Calculated properties

monoclinic Cd₃HgZn₂Te₆ (Cm); LAK; electron effective mass 0.09 m_0
tetragonal ZnSnO₂ (P4/nmm); PBE+D3(BJ); electron effective mass 0.38 m_0
monoclinic ZrMo₂O₈ (C2/c), +3% equibiaxial strain in (010); PBE; electron effective mass 1.50 m_0
rhombohedral Hf₃Si₃N₈ (R3̄m); PBE; electron effective mass 0.50 m_0
tetragonal KScHf₂O₆ (I4̄2m); PBEsol (remark: doubtful); electron effective mass 4.73 m_0
tetragonal ordered Hf₀.₅Zr₀.₅O₂ (P4̄m2), uniaxially strained by +2% along [100]; PBE; electron effective mass 0.86 m_0
Ti2N2O (Cmc21), +2% uniaxial strain along [100], other dimensions held; LDA+U (remark: doubtful: the k-points may have missed a band edge, or a crossing of bands); electron effective mass 0.93 m_0
tetragonal CdPbO₂ (P4mm); rev-vdW-DF2 (remark: doubtful); electron effective mass 0.70 m_0
21R-SiC, uniaxially strained by +4.5% along [11̄00]; GFN1-xTB (tight binding); electron effective mass 0.58 m_0 [expt.: unstrained SiC (α, wurtzite, P63mc): electron mass 0.6 m_e]
monoclinic In₂GaAlN₄ (Cm), uniaxially strained by +0.75% along [100]; BLYP; electron effective mass 0.12 m_0
tetragonal KNa₂PS₄ (I4̄2m); LDA; electron effective mass 0.61 m_0
trigonal ordered AlSe₀.₇₅S₀.₂₅ (P3m1), keeping the Ga₄Se₃S lattice; LDA; electron effective mass 0.48 m_0
rhombohedral HfSi₅N₈ (R3̄m); GFN1-xTB (tight binding) (remark: doubtful); electron effective mass 2.84 m_0
cubic ordered ZnTe₀.₇₅S₀.₂₅ (P4̄3m), -0.8% equibiaxial strain in (001); PBEsol (remark: doubtful); electron effective mass 0.10 m_0
rhombohedral La₄Si₃O₁₂ (R3̄); PBE (remark: doubtful: the result may have an error that comes from the set-up or the analysis); electron effective mass 0.66 m_0
tetragonal B₂Te₅ (I4/m); PBEsol; electron effective mass 0.31 m_0